Computed values

Compound, Symmetry, Theory, Quadrupole coupling size (Ge) [MHz], Highest NQR line (Ge) [MHz]
Sc2AlGe, No. 11, r2SCAN, 9.06, 1.51